Si0.5Ge0.5(100) with every Si–Ge dimer saturated by OH (on Si) and H (on Ge), adjacent dimers in a row oppositely oriented, Xe atom (no bond to the surface) of reacted XeF2 (split into Xe (with no bond to the surface), F (on Ge) and F (on Si)), coverage 0.82 per nm² by r²SCAN ΔSCF on r²SCAN+rVV10 geometries (remark: its lab check passed, but had no case like this; one random arrangement of the alloy; other products may be lower) -> core-level Xe 3d5/2 binding energy (from the vacuum level of the adsorbate-free surface, calibrated to one measured line) 675.35 eV